First-principles data

1. orthorhombic CaSc2O4 (calcium scandate) (Pnma): DD-r2SCANH calculated band gap 6.23 eV
2. orthorhombic BeO4Y2 (Pnma): an optimally tuned hybrid with spin-orbit coupling calculated band gap 6.79 eV
3. tetragonal Ca2CuLiN2 (P42/mnm): DFT-HSE06 calculated band gap 2.12 eV
4. hexagonal Ba3O (P63/mcm): DFT-r2SCAN calculated band gap 0.00 eV
5. hexagonal ClHMgS (P63mc): r2SCAN+rVV10 calculated band gap 4.14 eV
6. hexagonal Na3Sb (sodium antimonide) (P63/mmc): HSE06+D3 calculated band gap 1.29 eV; vs observed: band gap = 1.1 eV (α)
7. hexagonal AsBO3Sr3 (P63/mmc): DFT-HSE06 calculated band gap 2.81 eV
8. orthorhombic CaS2Se2Y2 (Pnma): DD-RSH-CAM with spin-orbit coupling calculated band gap 2.50 eV